Within HSE06 hybrid DFT, Pd2 Sb1 Sc1 (space group Fm-3m, No. 225) is found to have a density of states within about 0.2 eV of the Fermi level of 0.202 states/eV per atom and a mean Fermi velocity of 5.808 10⁵ m/s.

Within HISS, NiCo2Ir2ZnGa2 (space group P4mm) is found to have a density of states within about 0.2 eV of the Fermi level of 0.178 states/eV per atom, a spin polarisation near the Fermi level of 16.90 % and a largest spin moment on one atom of 1.785 μB.

Within r2SCAN+SOC, Ag1 Hf1 Rh1 Sn1 (space group F-43m, No. 216) is found to have a density of states within about 0.2 eV of the Fermi level of 0.243 states/eV per atom.

Mo1 Se4 Ti1 (space group P2/m, No. 10) was studied in r2SCAN+rVV10, where its density of states within about 0.2 eV of the Fermi level equals 0.578 states/eV per atom.

Within r2SCAN meta-GGA, tetragonal CrB (at a pressure of 10 GPa) is found to have a density of states within about 0.2 eV of the Fermi level of 0.472 states/eV per atom.

Cd2 Mg1 Pd5 (space group I4/mmm, No. 139) (in the MgPd5Zn2 lattice) was studied in HSE06 hybrid DFT, where its density of states within about 0.2 eV of the Fermi level equals 0.145 states/eV per atom.

Within r2SCAN meta-GGA, Ir1 Y3 (space group Cmcm, No. 63) (in the Y3Ni lattice) (remark: doubtful: the average over energy may be far from the value at the Fermi level itself, and can even change the other way) is found to have a density of states within about 0.2 eV of the Fermi level of 1.195 states/eV per atom.

Cr2 Nb3 (space group P4/mmm, No. 123) (in the W3Cr2 lattice) was studied in WC, where its density of states within about 0.2 eV of the Fermi level equals 0.842 states/eV per atom.

Nb (space group Im-3m) (+5.4% shear strain between [110] and [001]) was studied in DFT (PBEsol), where its density of states within about 0.2 eV of the Fermi level equals 1.501 states/eV per atom and its mean Fermi velocity equals 5.623 10⁵ m/s.

PtB (space group Cmcm) was studied in optB88-vdW, where its density of states within about 0.2 eV of the Fermi level equals 0.361 states/eV per atom and its mean Fermi velocity equals 5.544 10⁵ m/s.

Within DFT (PBEsol), Cr5 Fe1 Mo4 (space group P4/mmm, No. 123) is found to have a density of states within about 0.2 eV of the Fermi level of 0.892 states/eV per atom, a spin polarisation near the Fermi level of 20.55 % and a largest spin moment on one atom of 1.913 μB.

Within DFT (PBEsol), N3 Ni4 (space group I4/mmm, No. 139) (in the Mn4N3 lattice) is found to have a density of states within about 0.2 eV of the Fermi level of 0.809 states/eV per atom.

Within AM05, Au1 La1 (space group Pnma, No. 62) is found to have a density of states within about 0.2 eV of the Fermi level of 0.801 states/eV per atom.

HI (space group Fm-3m) (at 1.5 GPa) was studied in r2SCAN+rVV10, where its density of states within about 0.2 eV of the Fermi level equals 0.526 states/eV per atom and its mean Fermi velocity equals 5.514 10⁵ m/s.

V3Ga (space group P63/mmc) was studied in HISS (remark: doubtful: the average over energy may be far from the value at the Fermi level itself, and can even change the other way), where its density of states within about 0.2 eV of the Fermi level equals 0.532 states/eV per atom.

Within BEEF-vdW, Fe2 Pt1 (space group C2/m, No. 12) (remark: doubtful: the cells may differ in a second way, such as a distortion that only some of them made, so their differences needn't come from the stated change) is found to have a density of states within about 0.2 eV of the Fermi level of 0.824 states/eV per atom and a spin polarisation near the Fermi level of -61.66 %.

Within DFT (PBEsol), La2Au4Zn2AlGa (space group C222) (+3.6% shear strain between [100] and [010]) (remark: doubtful: the k-mesh, or the interpolation on it, may be too coarse) is found to have a density of states within about 0.2 eV of the Fermi level of 0.635 states/eV per atom.

Within HSE06 hybrid DFT, Al1 Cd1 Ni2 (space group P4/mmm, No. 123) is found to have a density of states within about 0.2 eV of the Fermi level of 0.402 states/eV per atom and a mean Fermi velocity of 6.956 10⁵ m/s.

Within AM05, Al6 Co1 Pt2 Ru1 (space group P3m1, No. 156) is found to have a density of states within about 0.2 eV of the Fermi level of 0.572 states/eV per atom.

Within DFT (PBEsol), C2 Cr2 Hf1 (space group R-3m, No. 166) is found to have a density of states within about 0.2 eV of the Fermi level of 0.810 states/eV per atom.

C2 O1 S1 Zr4 (space group R-3m, No. 166) was studied in DFT-LDA, where its density of states within about 0.2 eV of the Fermi level equals 0.269 states/eV per atom.

Within AM05, Cu1 Ta1 (space group Pm-3m, No. 221) is found to have a density of states within about 0.2 eV of the Fermi level of 0.466 states/eV per atom and a mean Fermi velocity of 3.684 10⁵ m/s.

Al1 Co1 Ni1 (space group P3m1, No. 156) was studied in HSE06 hybrid DFT (remark: doubtful: the cell isn't fully relaxed), where its density of states within about 0.2 eV of the Fermi level equals 0.304 states/eV per atom, its spin polarisation near the Fermi level equals -8.40 % and its largest spin moment on one atom equals 1.955 μB.

Within SG4, Al2 Ga3 N4 Sb1 (space group Cm, No. 8) is found to have a density of states within about 0.2 eV of the Fermi level of 0.153 states/eV per atom.

Within r2SCAN+rVV10, Zr6AlSnC2 (space group Fm-3m) (on the lattice of Ti6AlSnC2) is found to have a density of states within about 0.2 eV of the Fermi level of 0.347 states/eV per atom.

Within HSE06 hybrid DFT, CaLu3Se4 (space group Cmmm) is found to have a density of states within about 0.2 eV of the Fermi level of 0.354 states/eV per atom.

Co1 Ni5 Pd3 Pt1 (space group Pm, No. 6) (ε_biax = -1.5% in the (001) plane) was studied in DFT (PBEsol), where its density of states within about 0.2 eV of the Fermi level equals 1.394 states/eV per atom, its spin polarisation near the Fermi level equals -64.32 %, its largest spin moment on one atom equals 1.857 μB, its energy relative to the unstrained cell equals 6.347 meV/atom and its mean in-plane stress, positive in tension equals -5.704 GPa.

Al7 Ti2 (space group Fmmm, No. 69) was studied in r2SCAN meta-GGA, where its density of states within about 0.2 eV of the Fermi level equals 0.469 states/eV per atom.

Within v2-sregTM, CrNb2CN2 (space group I4/mmm) is found to have a density of states within about 0.2 eV of the Fermi level of 0.408 states/eV per atom, a spin polarisation near the Fermi level of 5.75 % and a largest spin moment on one atom of 1.935 μB.

ordered TiSi0.6Ge0.4 (space group Cm, No. 8) (in the Sn5Si3Ge2 lattice) was studied in rMS-RPBEl, where its density of states within about 0.2 eV of the Fermi level equals 1.013 states/eV per atom.

Hf1 S6 Sn1 Sr2 (space group P4mm, No. 99) was studied in r2SCAN meta-GGA, where its density of states within about 0.2 eV of the Fermi level equals 0.108 states/eV per atom.

Ag3 Au4 Pd1 (space group I4/mmm, No. 139) was studied in HSE06 hybrid DFT, where its density of states within about 0.2 eV of the Fermi level equals 0.272 states/eV per atom.